Computed values

Within GGA-PBEsol, a NaCl-type MgO–BeO superlattice with (111) orientation (2 and 1 cation planes in turn, stress-free, space group P1, pseudocubic axes a ≤ b ≤ c, single domain at 0 K and fixed strain) (remark: not checked against measurements; the rock-salt cell is probably only metastable; the rock-salt cell is far from its ideal form; functionals give different space groups; r2SCAN+rVV10 misses the rise in permittivity seen in real (Be,Mg)O films) is found to have a lowest principal static k-value of 8.70, a middle eigenvalue of ε_static of 9.49 and a largest principal component of the total (electronic + ionic) static dielectric tensor of 9.95.
Within rev-vdW-DF2//r2SCAN+rVV10, the reaction H(surface) + 1/2 I2(g) → I(surface) + 1/2 H2(g) on Si(100)-(2×1):H (one H on each dimer atom) with 5.1 H per nm² replaced by I (1.18 nm² surface cell) (remark: r2SCAN+rVV10 missed its lab check on metals) is found to have a cumulative average reaction energy up to this coverage, starting from zero of -0.90 eV.
Within HISS, an O vacancy holding two H in amorphous In-Ga-Zn oxide (In:Ga:Zn = 5:1:3) (remark: a learned potential made the glass; not checked against measurements) is found to have a std. dev. of the charge-state transition level ε(+2/0) over sites of 0.26 eV and a SD of the (+2/0) CTL over sites, with any downhill hop taken in both charge states of 0.16 eV.
a regular O atom near the interface of amorphous Al2O3 on amorphous InGa3Zn2O8 (1.2 Å into the amorphous Al2O3 from interface 1, total charge +1, reaction: O-H → H on another O, sought towards the channel's middle) was studied in HISS + transition-state theory with a kT/h prefactor (remark: one path at one site in one model; the products have a lower arrangement; not checked against measurements), where its log10 k_r (s⁻¹, ZPE-corrected, T = 125 °C) equals 1.1 and its log10 k_r (s⁻¹, ZPE-corrected, T = 400 °C) equals 6.2.